| Formula | Space group | System | Theory | Result |
|---|---|---|---|---|
| cubic Ag3CuI4 | P-43m | +2.4% biaxial strain in (110), no Poisson relaxation | GGA-PBE | theoretical smallest direct gap 1.032 eV |
| hexagonal HfTiN2 | P-6m2 | - | GGA-PBEsol | density of states within about 0.2 eV of the Fermi level 0.270 states/eV per atom |